Within GGA-PBEsol, MoAu3 (R-3m) (cell parameters taken from MoPd3) (remark: without LO-TO splitting) is found to have a maximum zone-center phonon frequency (no LO-TO splitting) of 261 cm-1.